Simulation summary

rev-vdW-DF2 gives the band of the N-C stretch of CH3 bonded to N (mixed with the N-C stretch of CH2 bonded to C and N; the higher in wavenumber of 2 such; one mode per cell) at the reacting site before the step O-H* + O-Hf(NEtMe)3* → (O)2Hf(NEtMe)2* + HNEtMe (earlier: Hf(NEtMe)4 binds at O-H and loses NEtMe as HNEtMe) on amorphous SiO2 with 4.1 OH per nm² (1.5 nm² cell) (remark: one small patch, and a learned potential made the glass) a mean length of the stretching bonds of 1.469 Å.